bare W(110), reaction C8H17S* + H2O → OctSH + OH* at a full inhibitor layer of 1-octanethiol (bound by OctSH → C8H17S* + ½ H2; 6.1 per nm²), 1.48 nm² cell, gas at 10 Pa; transition-state theory on rev-vdW-DF2//r²SCAN+rVV10 (remark: r2SCAN+rVV10 missed its lab check on layers' densities and losses; a higher saddle may lie on the way; other bonds change too); log10(net TOF / s⁻¹) at 150 °C, without competing reactions: -16.9; log10(net TOF / s⁻¹) at 250 °C, without competing reactions: -12.0; log10(net TOF / s⁻¹) at 350 °C, without competing reactions: -8.7; log10(net TOF / s⁻¹) at 450 °C, without competing reactions: -6.8
bare (0001) face of ruthenium, reaction TiBr4 → TiBr4* (between the inhibitors) at a full inhibitor layer of (dimethylamino)trimethylsilane (bound by SiMe3(NMe2) → SiC5H14N* + ½ H2; 1.9 per nm²), 1.57 nm² periodic slab, gas held at 10 Pa; transition-state theory on optB88-vdW//r²SCAN+rVV10 (remark: not checked against measurements; from a constrained structure, not a true saddle; other bonds change too; the adsorbed precursor is ionized, so this holds only at about one per cell; the inhibitors move aside, over an unknown barrier; the product can fall back, so it assumes a further step that takes 1 s; the top may be a constrained point on the way into the layer; with estimated vibrations); log10(net TOF / s⁻¹) at 250 °C, without competing reactions: 4.1; log10(net TOF / s⁻¹) at 400 °C, without competing reactions: 2.9; log10(net TOF / s⁻¹) at 550 °C, without competing reactions: 0.0
clean (100) surface of TiN, reaction C4H10N* + H2 → BuNH2 + H* at a full inhibitor layer of butylamine (bound by BuNH2 → C4H10N* + ½ H2; 5.6 per nm²), 1.78 nm² periodic slab, gas held at 10 Pa; transition-state theory on optB88-vdW//r²SCAN+rVV10 (remark: r2SCAN+rVV10 missed its lab check on layers' densities and losses; with estimated vibrations); log10(net TOF / s⁻¹) at 150 °C, without competing reactions: -13.1; log10(net TOF / s⁻¹) at 250 °C, without competing reactions: -9.0; log10(net TOF / s⁻¹) at 350 °C, without competing reactions: -6.3; log10(net TOF / s⁻¹) at 450 °C, without competing reactions: -4.4
a-SiO2 with an OH site density of 4.1 sites/nm², reaction RuCpEt(CO)2 → Ru(C5H5)Et(CO)* + CO (RuCpEt(CO)2 = dicarbonyl(cyclopentadienyl)(ethyl)ruthenium) at a full inhibitor layer of bis(dimethylamino)dimethylsilane (bound by SiMe2(NMe2)2 + H* → SiC4H12N* + C2H7N; 2.1 per nm²), 1.45 nm² periodic slab, gas held at 10 Pa; transition-state theory on r²SCAN+rVV10 (remark: not checked against measurements; from a constrained structure, not a true saddle; one patch of a glass that a learned potential made; the slab has a lower form; with estimated vibrations); log10(net TOF / s⁻¹) at 150 °C, without competing reactions: -25.8; log10(net TOF / s⁻¹) at 250 °C, without competing reactions: -21.1; log10(net TOF / s⁻¹) at 350 °C, without competing reactions: -17.8